Computed values

Ti3Al3Si2C4 [#156], neutral Al-site vacancy (site 2 of 3), 48 atoms per supercell, pure elements as reference / PBEsol / E_form 4.12 eV